* Cs3AgSe [P21/m]: r²SCAN+rVV10 shortest Ag–Ag distance 2.75 angstrom, Cs–Ag nearest-neighbor distance 3.45 angstrom, Cs–Se nearest-neighbor distance 3.57 angstrom
* La2(CN2)NBr [Cmmm, #65]: r2SCAN meta-GGA C–N nearest-neighbor distance 1.23 angstrom, La–N nearest-neighbor distance 2.35 angstrom, La–Br nearest-neighbor distance 3.24 angstrom
* Rb3H2I3 [P-1, #2]: r²SCAN+rVV10 shortest H–H distance 0.75 angstrom, Rb–H nearest-neighbor distance 2.90 angstrom, H–I nearest-neighbor distance 2.94 angstrom, Rb–I nearest-neighbor distance 3.62 angstrom
* RaAl(BO3)F2 [P6_3/m, #176]: r2SCAN meta-GGA B–O nearest-neighbor distance 1.37 angstrom, Al–O nearest-neighbor distance 1.79 angstrom, Al–F nearest-neighbor distance 1.85 angstrom, Ra–F nearest-neighbor distance 2.91 angstrom
* NbRh4Pt4 [I4/mmm]: r2SCAN meta-GGA shortest Rh–Rh distance 2.68 angstrom, Nb–Rh nearest-neighbor distance 2.70 angstrom, Nb–Pt nearest-neighbor distance 2.72 angstrom
* TlBi(SeO4)2 [R-3, #148]: r2SCAN meta-GGA Se–O nearest-neighbor distance 1.62 angstrom, Bi–O nearest-neighbor distance 2.36 angstrom, Tl–O nearest-neighbor distance 3.10 angstrom
* Nb6VNi [I4/mmm]: r2SCAN meta-GGA Nb–Ni nearest-neighbor distance 2.75 angstrom, Nb–V nearest-neighbor distance 2.75 angstrom, shortest Nb–Nb distance 2.79 angstrom
* CaMg11Rh [C2/m, #12]: r2SCAN meta-GGA Mg–Rh nearest-neighbor distance 2.79 angstrom, shortest Mg–Mg distance 2.87 angstrom, Ca–Mg nearest-neighbor distance 3.52 angstrom
* RbLuBeS3 [Cmcm, #63]: r2SCAN meta-GGA Be–S nearest-neighbor distance 2.08 angstrom, Lu–S nearest-neighbor distance 2.65 angstrom, Rb–S nearest-neighbor distance 3.38 angstrom
* BaSn(AsO4)2 [P-3]: r2SCAN meta-GGA As–O nearest-neighbor distance 1.66 angstrom, Sn–O nearest-neighbor distance 2.04 angstrom, Ba–O nearest-neighbor distance 2.97 angstrom
* AgInCr4Te8 [F-43m, #216]: r²SCAN+rVV10 Cr–Te nearest-neighbor distance 2.71 angstrom, Ag–Te nearest-neighbor distance 2.75 angstrom, In–Te nearest-neighbor distance 2.79 angstrom
* Ru5Pt7 [Cm]: r2SCAN meta-GGA Ru–Pt nearest-neighbor distance 2.61 angstrom, shortest Ru–Ru distance 2.61 angstrom, shortest Pt–Pt distance 2.70 angstrom